Simulation summary

compound	system	method	remark	minimum Ti-Ru distance [Å]	minimum Ti-Al distance [Å]	Bader-analysis charge state of the titanium solute (negative = electrons gained) [e]	expansion normal to the boundary relative to the clean boundary [Å]
Σ7(321)[1̄11] symmetric tilt GB of CsCl-type RuAl with Ti replacing Al	number of solute atoms per unit GB area = 1.0 nm⁻²	r²SCAN	the solute's site lies off the boundary plane	2.53	2.88	1.49	0.02